Calculated properties

Calculations on rhombohedral Zn<sub>3</sub>Al<sub>5</sub> (R-3m, #166) with BEEF-vdW yield an incompressibility of 76 GPa.
With PBEsol, we obtain for tetragonal ScPd<sub>7</sub>Ge<sub>2</sub> (I4/mmm, #139) an incompressibility of 166 GPa.
Calculations on tetragonal Zr<sub>4</sub>AgZn (P4/mmm, #123) with PBEsol yield an incompressibility of 110 GPa.
Calculations on orthorhombic CsRbAuP (Ama2, #40) with PET-OMat-S+D3(BJ) (machine-learned potential) yield an incompressibility of 21 GPa.
With PET-OMat-S (machine-learned potential), we obtain for Ti5MoMn6 (Immm) an incompressibility of 177 GPa.
Calculations on monoclinic Ga<sub>2</sub>Al<sub>2</sub>PSbAs<sub>2</sub> (Pm, #6) with GFN1-xTB (tight binding) yield an incompressibility of 64 GPa.
Calculations on Mn3BeSe4 (P-43m) with SevenNet-l3i5 (machine-learned potential) (remark: not the ground state) yield an incompressibility of 65 GPa.
With PET-MAD-S 1.6 (machine-learned potential), we obtain for MgCd2Sc6In3 (C2/m) an incompressibility of 62 GPa.
With PET-OMat-S (machine-learned potential), we obtain for cubic ordered PuSb<sub>0.75</sub>P<sub>0.25</sub> (Pm-3m, #221) an incompressibility of 55 GPa.
With PET-OMAD-S (machine-learned potential), we obtain for orthorhombic Pd<sub>6</sub>CuZn<sub>2</sub> (Fmmm, #69) an incompressibility of 173 GPa.
Calculations on hexagonal CaRuO<sub>3</sub> (calcium ruthenium trioxide) (P6<sub>3</sub>22, #182) with MACE-MPA-0 (machine-learned potential) yield an incompressibility of 107 GPa.
Calculations on monoclinic CaCdV<sub>2</sub>O<sub>7</sub> (C2, #5) with r²SCAN yield an incompressibility of 86 GPa.
Calculations on monoclinic GaAl<sub>2</sub>AsSb<sub>2</sub> (Cm, #8) with N12 yield an incompressibility of 59 GPa.
With MACE-MPA-0 (machine-learned potential), we obtain for monoclinic SnSi<sub>4</sub>Ge<sub>4</sub>C (Cm, #8) an incompressibility of 69 GPa.
Calculations on monoclinic CoAl<sub>2</sub>Si<sub>2</sub> (C2/m, #12) with PBEsol yield an incompressibility of 132 GPa.
With PET-OMat-S (machine-learned potential), we obtain for hexagonal Co<sub>12</sub>Ni<sub>3</sub>Pd (P-6m2, #187) an incompressibility of 170 GPa.
Calculations on orthorhombic Sr<sub>2</sub>Ba<sub>3</sub>CaN<sub>2</sub>Sb<sub>2</sub> (Fmmm, #69) with r²SCAN yield an incompressibility of 46 GPa.
With MACE-MPA-0 (machine-learned potential), we obtain for MnRuBi4 (P2/m) an incompressibility of 58 GPa.
With PET-OMat-S (machine-learned potential), we obtain for monoclinic La<sub>4</sub>FeRuRh<sub>2</sub>Ge<sub>8</sub> (Cm, #8) an incompressibility of 90 GPa.
Calculations on tetragonal Hf<sub>2</sub>NbAg (P4/mmm, #123) with PBEsol yield an incompressibility of 128 GPa.
Calculations on orthorhombic YCo<sub>2</sub>AlC (Cmcm, #63) with PET-OMat-S (machine-learned potential) yield an incompressibility of 139 GPa.
Calculations on orthorhombic Mg<sub>2</sub>YIn<sub>3</sub> (Cmmm, #65) with PBEsol yield an incompressibility of 56 GPa.
Calculations on rhombohedral MgPbS<sub>2</sub> (R-3m, #166) with PBEsol yield an incompressibility of 68 GPa.
Calculations on cubic MnFe<sub>2</sub>Ge (F-43m, #216) with PBEsol yield an incompressibility of 231 GPa.
Calculations on tetragonal Sc<sub>3</sub>HfCu<sub>2</sub> (P4/mmm, #123) with PBEsol yield an incompressibility of 91 GPa.
Calculations on trigonal In<sub>5</sub>AlN<sub>3</sub>As<sub>3</sub> (P31m, #157) with PET-OMAD-S (machine-learned potential) yield an incompressibility of 76 GPa.
With SevenNet-l3i5+D3(BJ) (machine-learned potential), we obtain for monoclinic Sb<sub>2</sub>Te<sub>2</sub>Se<sub>3</sub> (C2/m, #12) (remark: doubtful: it relaxed to a cell whose proportions differ from the given one's by over 8%) an incompressibility of 15 GPa.
With PBEsol, we obtain for orthorhombic LaZn<sub>2</sub>GaAl (Imm2, #44) an incompressibility of 82 GPa.
Calculations on CsTiTe2 (C2/c) with PBE0 yield an incompressibility of 11 GPa.
Calculations on tetragonal Mg₄SeSTe₂ (I-4) with HSE06 yield an incompressibility of 45 GPa.
With PBEsol, we obtain for cubic Mn<sub>3</sub>Fe<sub>8</sub>Si<sub>5</sub> (Pm-3m, #221) an incompressibility of 264 GPa.
With r²SCAN, we obtain for rhombohedral BaCaPt<sub>3</sub>Cu (R3m, #160) an incompressibility of 110 GPa.